First-principles data

Calculations on a single Se atom on free-standing graphene with a divacancy whose 4 edge carbons are substituted by O with r²SCAN+rVV10 (remark: bonds of the sheet break open; the atom probably desorbs more easily than it passes) yield a zero-point energy correction to the permeation barrier from the adsorption site of 0.01 eV.

Calculations on one Br atom on freestanding graphene with a di-vacancy with r²SCAN+rVV10 (remark: bonds of the sheet break open; the atom probably desorbs more easily than it passes) yield a zero-point energy correction to the permeation barrier from the adsorption site of 0.01 eV.